Calculated properties

Rb3SbTe3 [R3m] | GW (G0W0@r2SCAN) | calculated minimum direct energy gap: 2.216 eV
BaBeSbH [P3m1], at the lattice parameters of SrBeSbH | DFT (LDA) | calculated minimum direct energy gap: 2.062 eV
Mg2HfTiO6 [R3], +0.75% uniaxial deformation along [0001] | LAK | calculated minimum direct energy gap: 4.345 eV
zinc monoselenide (ZnSe), -3% uniaxial deformation along [001] | evGW0@PBEsol | calculated minimum direct energy gap: 2.454 eV [expt.: ZnSe (F-43m): band gap = 2.7 eV (p-type)]